Calculated properties

Compound; Space group; Theory; Volume-normalised absorption cross-section of a small spherical particle in water over 400–700 nm [μm²/μm³]; Volume-normalised absorption cross-section of a small spherical particle in water over 700–1350 nm [μm²/μm³]
Mg3Pd2In4; C2/m, monoclinic; r2SCAN meta-GGA; 15; 3.2
Ba2Pd3Cu; R-3m, rhombohedral; r2SCAN meta-GGA; 15; 6.1
Li3Pt2Si; I4_1/amd, tetragonal; r2SCAN meta-GGA; 20; 4.9
MnRuAs; P-62m, hexagonal; r2SCAN meta-GGA; 9.9; 4.2
AgAu3ZnGa; P2_1/m, monoclinic; r2SCAN meta-GGA; 16; 2.2
CuSe2; C2/m; r2SCAN meta-GGA; 20; 13
YMg2As2; P-3m1, trigonal; r2SCAN meta-GGA; 8.0; 16
CaNiPtGe2; I-4m2; r2SCAN meta-GGA; 22; 7.8
LaTcSi; P4/nmm, tetragonal; r2SCAN meta-GGA; 14; 6.5
MgZr2Nb; C2/m; r2SCAN meta-GGA; 15; 4.0
Mg4Pd3Au2; C2/m, monoclinic; r2SCAN meta-GGA; 27; 3.0
ScRuSn4; I4/mcm, tetragonal; r2SCAN meta-GGA; 11; 4.2
In3Ga; P4/mmm; r2SCAN meta-GGA; 3.4; 0.92
ScSeS; P2_1, monoclinic; r2SCAN meta-GGA; 6.0; 7.0
NiRhPt2; Cmmm, orthorhombic; r2SCAN meta-GGA; 11; 2.3
TaCoSi; Pnma, orthorhombic; r2SCAN meta-GGA; 12; 3.4
Ca3Mg9Zn2; Immm, orthorhombic; r2SCAN meta-GGA; 20; 2.7
ZrCuSn2; P4/nmm, tetragonal; r2SCAN meta-GGA; 11; 5.0
Y8P3Te3Se; R-3m, rhombohedral; r2SCAN+rVV10; 17; 14
NiPtAl2; P4/mmm; r2SCAN meta-GGA; 21; 7.2
NbIrSi; Pnma; r2SCAN meta-GGA; 10; 3.0
PdCu6; R-3m, rhombohedral; r2SCAN meta-GGA; 24; 3.2
Mg4In3Sn2; P-1, triclinic; r2SCAN meta-GGA; 6.0; 1.9
Pd4CuAg; P4/mmm, tetragonal; r2SCAN meta-GGA; 20; 4.2